DFT results

Calculations on an O atom (bonded to 2 In and 1 Ga; 3.83 Å from the defect) at an O vacancy (charge +2; the missing O was bonded to 2 In and 1 Ga; nearest metals In at 2.3 Å, In at 2.5 Å, Ga at 3.0 Å, In at 3.2 Å and Ga at 3.4 Å) in amorphous form of InGaZnO₄ with LAK on r²SCAN geometries (remark: such values missed their lab check; a learned potential made the glass) yield a nuclear quadrupole coupling constant C_Q of ¹⁷O of 4.97 MHz.